DFT results

According to r2SCAN with HSE06 band edges, the O self-interstitial in LiNbO3-type magnesium titanate (in the growth regime where the defect forms most readily) (remark: further charges may be stable) has a formation energy with Fermi level in mid gap of 3.45 eV.
According to r2SCAN+rVV10 with HSE06 band edges, a F-for-Se substitution in 3R-tungsten diselenide (3a site at x = 0, y = 0, z = 0.25, growth conditions giving the lowest defect formation energy) has a formation energy with Fermi level in mid gap of 1.92 eV.
According to r2SCAN with HSE06 band edges, Te vacancy in Cu2MgSiTeSe3 (space group Cm) (in the growth that favours it most) (remark: further charges may be stable) has a formation energy with Fermi level in mid gap of 2.22 eV.
At the r2SCAN with HSE06 band edges level, a Si-for-N substitution in pyrite-type GeN2 (host decomposition products as atomic reservoirs) shows a formation energy with Fermi level in mid gap of 7.21 eV.